{"formula": "SnHf₂Se₅Te", "sg": "Cm, No. 8", "case": "sheet, 1-layer", "xc": "HSE06+D3", "energy of cleavage [J m⁻²]": 0.22}